An O atom (bonded to 1 In, 1 Ga and 1 Zn; 3.77 Å from the defect) at an O vacancy holding one H (charge +1; as H on metal; the missing O was bonded to 2 In, 1 Ga and 1 Zn; nearest metals Ga at 1.7 Å, Zn at 2.0 Å, In at 2.6 Å, In at 2.9 Å and Ga at 3.2 Å) in InGaZnO4 in a low-density amorphous state at 5.53 g/cm³ was studied in r2SCAN (remark: not checked against measurements; a learned potential made the glass; without the cell's charged background, about 0.2 eV higher per unit of positive charge; with the core hole its sign may differ), where its initial-state O 1s binding energy relative to the average for oxygen in the defect-free film equals -0.18 eV and its change in the atom's initial-state O 1s binding energy on introducing the defect equals 0.00 eV.